First-principles data

rhombohedral Zr3N2 [R-3m] by LDA -> electronic density of states near the Fermi level (within about 0.2 eV) 0.555 states/eV per atom
rhombohedral In2HN [R3m], keeping the Li2HN lattice by r2SCAN+rVV10 -> electronic density of states near the Fermi level (within about 0.2 eV) 0.146 states/eV per atom
monoclinic MoRuSe2Te2 [P2/m], external pressure of 2 GPa by rVV10 -> electronic density of states near the Fermi level (within about 0.2 eV) 0.435 states/eV per atom
orthorhombic NiAuSn8 [C222], keeping the PdAuSn8 lattice by PBE -> electronic density of states near the Fermi level (within about 0.2 eV) 0.402 states/eV per atom